DFT results

We ran PBEsol on rescaled r²SCAN geometries on a freestanding 0.19 nm (0001) film of Pd2Si (P-62m, no. 189) (1 atomic layer, both faces Pd/Si-terminated and cut 1.75 Å above the next Pd/Si layer, T = 300 K, current along [11-20]) (remark: not checked against measurements) and found that its ratio to the bulk's conductivity (at the same constant relaxation time) is 4.29.
When a free-standing [110] NW (diameter 1.83 nm) of RhAl (Pm-3m, no. 221) (84 atoms per unit cell, composition Al42Rh42, T = 300 K, transport along the wire axis) is calculated with DFT-r2SCAN (remark: not checked against measurements), the ratio to the bulk's conductivity (at the same constant relaxation time) is 0.441.